## YCu<sub>3</sub>S<sub>3</sub> (space group R-3), element: Cu, temperature: 600, vacancies: 0
PET-MAD corrected by r²SCAN, by classical dynamics results
remark: from a line fitted to a curved Arrhenius plot, from simulated cells that differ widely
activation energy for Cu diffusion in the perfect crystal from MD with a DFT-corrected potential: 0.86 eV

## Cu<sub>3</sub>Zr<sub>2</sub>N<sub>2</sub>S<sub>3</sub> (space group R3m), element: Cu, temperature: 600, vacancies: 0
PET-MAD corrected by r²SCAN, by classical dynamics results
activation energy for Cu diffusion in the perfect crystal from MD with a DFT-corrected potential: 0.84 eV